crystal & system & functional & remark & result \\
\hline
amorphous indium gallium oxide with an atomic In:Ga ratio of 2:1 & O atom (bonded to 3 In and 1 Ga at 2.00 to 2.17 Å), defect-free, quenched sample 5 & HSE06 on r2SCAN geometries & such values missed their lab check; a learned potential made the glass; the sign means little, as η is near 1 & quadrupole coupling C_Q of ¹⁷O 2.19 MHz \\
amorphous gallium zinc oxide with an atomic Ga:Zn ratio of 5:1 & O atom (bonded to 2 Ga and 1 Zn; 3.66 Å from the defect) at interstitial H (charge -1; as a hydroxyl; nearest metals Ga at 2.4 Å, Ga at 2.6 Å, Ga at 2.7 Å, Zn at 3.0 Å and Ga at 3.2 Å) & DFT (r2SCAN) & such values missed their lab check; a learned potential made the glass; metals trap two of the electrons; the sign means little, as η is near 1 & quadrupole coupling C_Q of ¹⁷O -2.69 MHz; field-gradient asymmetry η 0.93 \\